## a bilayer of PtSSe (Se-Pt-S from the bottom) on SnS2 in AbC AcB stacking, sites lettered from the bottom, anions in capitals, strained to a common lattice
rev-vdW-DF2 results
remark: not checked against measurements
computed energy band gap: 0.50 eV